DFT results

Q: What does r2SCAN give for NiF3 (Pm-3m) (remark: doubtful)?
A: The spin polarisation near the Fermi level is 75.30 % and the largest spin moment on one atom is 1.075 μB.

Q: What does PBEsol give for UCuSb (P63/mmc)?
A: The spin polarisation near the Fermi level is 24.71 % and the largest spin moment on one atom is 1.966 μB.

Q: What does optB88-vdW give for Mn6NiBi2 (P-62m) (-3% biaxial strain in the (10-10) plane, other dimensions held) (remark: doubtful)?
A: The spin polarisation near the Fermi level is 26.50 %.

Task: estimate the PBEsol result for AgTlVF6 (F-43m) (-1.5% biaxial strain in the (111) plane).
Answer: spin polarisation near the Fermi level 100 %, largest spin moment on one atom 0.967 μB, energy relative to the unstrained cell 0.696 meV/atom and mean in-plane stress, positive in tension -0.317 GPa

Q: What does rVV10 give for MnIrO4 (Pmc2_1) (remark: doubtful: differences from other cells or methods may come from unequal k-meshes, smearings or other settings)?
A: The spin polarisation near the Fermi level is 34.63 %.

Q: What does SOGGA give for Co2MnGa (Pm-3m)?
A: The spin polarisation near the Fermi level is 45.94 % and the largest spin moment on one atom is 2.892 μB.
Measurements on Co2MnGa (L21, Fm-3m) find an ordered moment of 3 μB (for Mn).

Task: estimate the r2SCAN+rVV10 result for Mn3Cr5Fe3Si5 (R3m) (-1.5% biaxial strain in the (0001) plane) (remark: doubtful).
Answer: spin polarisation near the Fermi level 27.88 % and largest spin moment on one atom 3.200 μB

Task: estimate the rev-vdW-DF2 result for VPt3Se6Te2 (P3m1) (+2% uniaxial strain along [11-20]).
Answer: spin polarisation near the Fermi level 45.88 %, largest spin moment on one atom 1.688 μB, energy relative to the unstrained cell 2.306 meV/atom and uniaxial stress, positive in tension 1.808 GPa

Task: estimate the PBEsol result for KPrS2 (R-3m) (-0.8% biaxial strain in the (0001) plane).
Answer: spin polarisation near the Fermi level 100 % and largest spin moment on one atom 1.901 μB

Task: estimate the SCAN+rVV10 result for Co3Cu (P6_3/mmc).
Answer: spin polarisation near the Fermi level -60.90 % and largest spin moment on one atom 1.903 μB

Q: What does rSCAN give for V3Cr2C2N3 (R3m)?
A: The spin polarisation near the Fermi level is 44.67 % and the largest spin moment on one atom is 2.841 μB.

Task: estimate the r2SCAN result for Co3Pt3NiSn (Amm2).
Answer: spin polarisation near the Fermi level -62.36 % and largest spin moment on one atom 1.977 μB